{"compound": "LiSiBO4", "space_group": "R3", "method": "DFT-r2SCAN", "density [g/cc]": 2.82, "E_compound − E_competing phases [meV per atom]": 28, "E_coh [eV atom⁻¹]": 6.14}
{"compound": "Zr2CoAg2", "space_group": "I4/mmm", "method": "DFT-r2SCAN", "formation enthalpy [eV atom⁻¹]": -0.1}
{"compound": "BaNiC", "space_group": "Pnma", "system": "(101) surface", "method": "DFT-r2SCAN", "surface formation energy [J/m^2]": 0.5}
{"compound": "BaSn2 (11-20) surface", "space_group": "P-3m1, trigonal", "method": "DFT-PBE", "surface formation energy [J/m^2]": 0.5}
{"compound": "ThNF", "space_group": "Pnma", "method": "DFT-r2SCAN", "K_0 [GPa]": 115}
{"compound": "B2 ScPd (211) surface", "method": "r2SCAN+rVV10", "surface formation energy [J/m^2]": 1.7}
{"compound": "Li2PbO3", "space_group": "C2/c", "method": "r2SCAN+rVV10", "average volume per atom [Å³/atom]": 11}
{"compound": "YGeCl5", "space_group": "C2/m", "method": "r2SCAN+D4", "density [g/cc]": 2.65, "E_compound − E_competing phases [meV per atom]": 58}
{"compound": "Cd2P3Cl", "space_group": "C2/c", "method": "DFT-HSE06", "calculated E_g^dir [eV]": 2.36}
{"compound": "Bi2O3", "space_group": "P-3m1, trigonal", "method": "r2SCAN+rVV10", "total magnetic moment per atom [μB/atom]": 0.0}
{"compound": "LiGaO2", "space_group": "Fd-3m", "method": "DFT-HSE06", "calculated E_g^dir [eV]": 5.92, "lab value": "LiGaO2 (orthorhombic, Pna21): band gap 5.6 eV"}
{"compound": "Pb2ZnF6", "space_group": "Cmce", "method": "DFT-r2SCAN", "calculated VBM–CBM gap [eV]": 4.6}
{"compound": "NaSrBi2O6", "space_group": "Pmc21, orthorhombic", "method": "DFT-r2SCAN", "total magnetic moment per atom [μB/atom]": 0.0}
{"compound": "BCl3 at a process temperature of 200 °C", "method": "B3LYP-D3(BJ)", "saddle-point energy on oxide [eV]": 0.34, "energy of reaction on the oxide [eV]": -0.72}
{"compound": "ScGaTeO6", "space_group": "P312", "method": "DFT-r2SCAN", "total magnetic moment per atom [μB/atom]": 0.0}
{"compound": "Y2O2Te", "space_group": "P-3m1, trigonal", "method": "r2SCAN, from the elastic constants", "compressional wave speed in the polycrystal [km s⁻¹]": 5.62, "polycrystalline transverse sound velocity [km s⁻¹]": 3.23, "θ_D from the elastic constants C_ij [K]": 400}